Calculated properties

compound; symmetry; system; functional; calculated band gap [eV]
monoclinic tin sulfide Sn5S6; C2/m; (010)-oriented surface, 16.9 Å thick film; HISS; 0.9
Al8N4P2SbAs; Pm; -; LDA; 0.0